We ran r2SCAN shifted to the HSE06 gap on HgGeTeO6 (P312) and found that its long-wavelength refractive index is 2.00, its optical dielectric constant is 4.01, its 589 nm refractive index is 2.06, its long-wavelength Δn is 0.020, its birefringence at 589 nm is 0.014 and its energy at which direct absorption first reaches 1 per micrometre is 3.45 eV.
We ran r2SCAN shifted to the HSE06 gap on Ba$_3$O$_5$P$_2$U$_2$ (No. 139) and found that its long-wavelength refractive index is 2.56, its optical dielectric constant is 6.54, its 589 nm refractive index is 3.15, its long-wavelength Δn is 0.467, its birefringence at 589 nm is 0.996 and its energy at which direct absorption first reaches 1 per micrometre is 1.80 eV.